{"compound": "Rb₂USi₃O₉", "space_group": "P6₃/m, No. 176", "method": "r2SCAN+U", "volume [Å³/atom]": 16.0}
{"compound": "Ti₃Bi", "space_group": "P2₁/m, No. 11", "method": "r2SCAN", "electrons per atom (filled shells, Ti 3d)": 3.0, "band centre from the Fermi level (filled shells, Ti 3d) [eV]": -1.38, "electrons per atom (filled shells, Bi 6s)": 1.6, "band centre from the Fermi level (filled shells, Bi 6s) [eV]": -12.14, "electrons per atom (filled shells, Bi 6p)": 3.8, "band centre from the Fermi level (filled shells, Bi 6p) [eV]": -4.04}